DFT results

With MACE-MPA-0 (machine-learned potential), we obtain for LaBeSbO (space group P4/nmm) a lowest Γ-point phonon frequency excluding acoustic modes (imaginary reported as negative) of 62.51 cm-1.
With MACE-MPA-0 (machine-learned potential), we obtain for SnWS4 (tin tungsten sulfide) (space group Imma) a lowest Γ-point phonon frequency excluding acoustic modes (imaginary reported as negative) of -154.5 cm-1.